HSE06 hybrid DFT run on ferroelectric LN finished: theoretical widest gap in the density of states around EF = 5.046 eV, theoretical HOMO-LUMO gap = 5.046 eV [experiment: optical gap = 3.8 eV (single crystal, approximate, absorption edge at 330 nm)]
MACE-MPA-0+D3(BJ) (machine-learned potential) run on LuSbI6 (C2, no. 5), 2D sheet, 1L finished: cleavage energy Ecl = 0.2 J m-2
PBEsol+DMFT run on LaNi2SbC (Cmcm, no. 63) finished: long-time d-shell moment in the paramagnet (maximum over sites) = 0.062 μB, instantaneous d-shell moment (maximum over sites) = 1.038 μB, quasiparticle mass enhancement = 1.194
DFT (PBEsol) run on CaAuZn3(110) slab (Cmcm, no. 63), film thickness 5.1 Å finished: vacuum work function = 3.7 eV
HISS run on TiCuAl2 (R-3m, no. 166) finished: density of electronic states g(E) within roughly 0.4 eV on either side of the Fermi level = 0.564 states/eV per atom
HSE06 hybrid DFT run on YRu2Ga2C (P4/mmm, no. 123), Cu atom occupying a Ru lattice site (Cu_Ru), 1 out of 8 finished: substitutional energy = 1.9 eV
HSE06 hybrid DFT run on In3Se2 (R-3m), (10-11) surface, 10.5 Å film (remark: doubtful: it includes the strain energy of another functional's geometry) finished: surface energy = 0.4 J m-2
SCAN run on SrCuO4 (P-1, no. 2) finished: theoretical VBM–CBM gap = 1.2 eV
DFT-LDA run on Ir3Zn2Ga(010) slab (Cmmm, no. 65), film thickness 6.4 Å (remark: doubtful: it includes the strain energy of another functional's geometry) finished: surface energy = 2.6 J m-2
PBEsol+DMFT run on MnPdNiGa (I-4m2), (100) surface, 9.5 Å film finished: long-time d-shell moment in the paramagnet (maximum over sites) = 4.014 μB, instantaneous d-shell moment (maximum over sites) = 4.079 μB
N12 run on Rb2TcF6 (P-3m1, no. 164), neutral Rb-site vacancy (V_Rb), supercell of 27 atoms (remark: doubtful: the average over energy may be far from the value at the Fermi level itself, and can even change the other way) finished: density of electronic states g(E) within roughly 0.4 eV on either side of the Fermi level = 0.965 states/eV per atom
HSE06 hybrid DFT run on In8MgSe7 (Cm), close pair (remark: doubtful: it includes the strain energy of another functional's geometry) finished: binding energy Eb of the defect pair (negative for attraction) = -1.294 eV
rVV10 run on tin sesquiselenide (R-3m, no. 166), 2D sheet, 1L finished: formation energy from the elements = -0.3 eV/atom
HSE06 hybrid DFT run on CsRb2Cr3Se6 (Cm) finished: density = 5.083 g/cm3, average nearest-neighbour interatomic distance = 2.785 Å, a-axis length = 6.691 Å, lattice parameter b = 11.59 Å, unit-cell parameter c = 8.177 Å, β (conventional cell) = 105.8 °
r²SCAN+D4 run on ordered Sr0.2Ca0.8S (C2/m, no. 12), neutral Ca-site vacancy (V_Ca) (site 2 of 2), supercell of 30 atoms (remark: doubtful: the moment doesn't fit the electron count, so bands are partly filled on this k-mesh) finished: total spin moment per cell = 1.667 μB, maximum site-projected spin moment = 0.240 μB
r2SCAN meta-GGA run on ZrTa5Ru6(001) slab (P2/m, no. 10), film thickness 20.4 Å finished: density of electronic states g(E) within roughly 0.2 eV on either side of the Fermi level = 0.644 states/eV per atom
DFT-LDA run on CaMnFeSi2 (I-4m2, no. 119), Pt atom occupying a Fe lattice site (Pt_Fe), 1 out of 5 (remark: doubtful: it includes the strain energy of another functional's geometry) finished: substitutional energy = -1.3 eV
r2SCAN meta-GGA run on Au3Ag(11-20) slab (P-6m2, no. 187), film thickness 4.3 Å finished: average nearest-neighbour interatomic distance = 2.802 Å, geometric slab thickness excluding atomic radii = 2.805 Å, closest atom–atom distance = 2.781 Å
r²SCAN-L run on Ta3Ag2(110) slab (I4/mmm, no. 139), film thickness 9.5 Å finished: density of electronic states g(E) within roughly 0.2 eV on either side of the Fermi level = 0.621 states/eV per atom
HSE06 hybrid DFT run on Ta2Ti3C5 (R-3m, no. 166), neutral Ti-site vacancy (V_Ti) (site 2 of 2), supercell size: 40 atoms, reference: pure elements (remark: doubtful: it includes the strain energy of another functional's geometry) finished: E_form = 8.3 eV
r2SCAN meta-GGA run on ZrCu7Al5 (Cm), neutral Cu vacancy (site 2 of 3), 26-atom cell finished: mean outward relaxation of the nearest neighbours around the defect = -0.025 Å, maximum change in position of a host atom = 0.082 Å
r²SCAN+D3(BJ) run on In4Ga4SeTe7 (Pm, no. 6), Al atom occupying a Ga lattice site (Al_Ga) (site 2 of 4), 1 out of 8 finished: a-axis length = 7.188 Å, lattice parameter b = 4.154 Å, unit-cell parameter c = 17.42 Å, average bond length at the dopant site (4 nearest neighbors) = 2.669 Å, change in cell volume per atom = 0.201 %
HSE06 hybrid DFT run on Bi2Si2O7 (C2/m), (110) surface, 16.7 Å film finished: surface energy = 0.6 J m-2
HSE03 run on BaCaPt (P4/nmm), (100) surface, 9.4 Å film (remark: doubtful: it includes the strain energy of another functional's geometry) finished: surface energy = 0.4 J m-2
r2SCAN meta-GGA run on Sr5Ge2Si (I4/mcm, no. 140) finished: density of electronic states g(E) within roughly 0.4 eV on either side of the Fermi level = 0.424 states/eV per atom
DFT (PBEsol) run on MnSb4Se7 (C2/m), S substituting for Se (next to 1 Mn and 3 Sb), 1 in 21 (remark: not the ground state) finished: a-axis length = 13.15 Å, lattice parameter b = 3.971 Å, unit-cell parameter c = 12.04 Å, average bond length at the dopant site (4 nearest neighbors) = 2.645 Å, change in cell volume per atom = -0.416 %
DFT (PBEsol) run on HfCoGe (P4/nmm, no. 129) finished: density of electronic states g(E) within roughly 0.4 eV on either side of the Fermi level = 0.702 states/eV per atom
r2SCAN meta-GGA run on D022 VPt3 (I4/mmm), (100) surface, 7.7 Å film finished: total magnetic moment per atom = 0.3 μ_B/atom
DFT-LDA run on Sc6Sn2N(111) slab (Fm-3m, no. 225), film thickness 20.5 Å (remark: doubtful: it includes the strain energy of another functional's geometry) finished: surface energy = 1.3 J m-2
PET-OMAD-S (machine-learned potential) run on KPbBi (P6_3mc, no. 186) finished: cell volume per atom = 39 Å^3/atom
TASK run on HP2-SiS2 (P21/c), Li substituting for Si (site 2 of 3), 1 in 12 finished: total spin moment per cell = 1 μB, maximum site-projected spin moment = 0.289 μB
HSE12s run on AsSe2 (C2/m, no. 12), 2D sheet, 2 layers thick finished: theoretical VBM–CBM gap = 1.3 eV